We ran PET-MAD-S 1.6 (machine-learned potential) on tetragonal Ag₂BaSiSe₄ (No. 121) and found that its bulk modulus is 43 GPa. When tetragonal AlAg₄Sc₅ (No. 123) is calculated with r2SCAN meta-GGA, the bulk modulus is 87 GPa. When Hf2TiWNi2Si6 (Cm) is calculated with GGA-PBEsol, the volume is 14.5 Å³/atom. When monoclinic BaSiP₂O₈ (No. 12) (-2.4% isotropic strain within the (001) plane) is calculated with WC, the calculated band gap is 5.61 eV. We ran MACE-MPA-0 (machine-learned potential) on tetragonal Ga₄BP₅ (No. 119) and found that its elastic constant C44 is 56.31 GPa, its Poisson's ratio (Hill average) is 0.287, its Vickers hardness (empirical estimate) is 6.492 GPa, its longitudinal speed of sound in a polycrystal is 6.054 km/s, its transverse speed of sound in a polycrystal is 3.310 km/s and its elastic Debye temperature is 413.2 K. We ran GGA-PBEsol on rhombohedral CdNaCl₃ (No. 148) (lattice fixed to that of NaCdBr₃) and found that its shear modulus (Hill average) is 5.25 GPa, its Young's modulus (Hill average) is 13.33 GPa, its elastic constant C11 is 26.10 GPa, its elastic constant C12 is 12.12 GPa and its elastic constant C13 is 1.21 GPa. When monoclinic V₅Te₈ (No. 12) is calculated with N12, the density of states within about 0.4 eV of the Fermi level is 0.942 states/eV per atom, the spin polarisation near the Fermi level is 13.39 % and the largest spin moment on one atom is 1.487 μB. When orthorhombic MoMg₃N₃ (No. 63) (-0.8% isotropic strain within the (001) plane) is calculated with r2SCAN meta-GGA, the volume is 11.4 Å³/atom. When cubic RuScCs₂O₆ (No. 225) is calculated with MACE-MPA-0 (machine-learned potential), the bulk modulus is 115 GPa. We ran HSE12s on hexagonal Sn₅GaMn₆Zr (No. 187) and found that its density of states within about 0.4 eV of the Fermi level is 0.378 states/eV per atom, its spin polarisation near the Fermi level is -26.21 % and its largest spin moment on one atom is 4.364 μB. We ran GGA-PBEsol on monoclinic Sn₃MgPb₂S₆ (No. 12) and found that its onset of strong absorption (10 per μm) is 1.364 eV, its reflectance at 589 nm is 50.38 %, its refractive index at 589 nm is 5.059, its extinction coefficient at 589 nm is 2.018, its refractive index at 193 nm is 1.232 and its extinction coefficient at 193 nm is 1.735. When orthorhombic PdPtCoCu (No. 47) is calculated with PET-OMat-S (machine-learned potential), the bulk modulus is 161 GPa. When tetragonal Ni₃Pt₄Ru (No. 139) is calculated with r2SCAN+rVV10, the density of states within about 0.2 eV of the Fermi level is 1.195 states/eV per atom, the spin polarisation near the Fermi level is -51.43 % and the largest spin moment on one atom is 1.020 μB. When tetragonal Pt₆MoNb (No. 123) (-0.5% isotropic strain within the (001) plane) is calculated with PET-OMat-S (machine-learned potential), the energy relative to the unstrained cell is 0.784 meV/atom and the mean in-plane stress, positive in tension is -1.604 GPa. When orthorhombic NiPtFe₅Mn (No. 38) is calculated with r2SCAN meta-GGA, the magnetic moment is 2.37 μB/atom. We ran HSE06 hybrid DFT on trigonal ordered Sn₀.₅Ge₀.₁₂₅Si₀.₃₇₅ (No. 156) (at a pressure of 1 GPa) and found that its density of states within about 0.2 eV of the Fermi level is 0.152 states/eV per atom.